Calculated properties

Compound & Symmetry & Method & Result \\
\hline
CuBi$_2$CrO$_6$ (copper bismuth chromium oxide) & C2/m, no. 12 & PBEsol+DMFT & maximum long-time d-shell magnetic moment in the paramagnetic phase 2.073 μ_B; max. instantaneous d moment 2.447 μ_B \\
K1 La1 Rb1 S1 Te3 Y1 & Pm, no. 6 & DFT-HSE06 & formation enthalpy -1.75 eV per atom \\